DFT results

Crystal	Symmetry	Method	Remark	ΔH<sub>mix</sub> relative to Cu<sub>2</sub>GeSSe<sub>2</sub> (Imm2) and Cu<sub>2</sub>GeSTe<sub>2</sub> (Imm2) [meV/atom]
Cu<sub>4</sub>Ge<sub>2</sub>S<sub>2</sub>TeSe<sub>3</sub>	P1, no. 1	rMS-RPBEl	doubtful: it includes the strain energy of another functional's geometry	7.998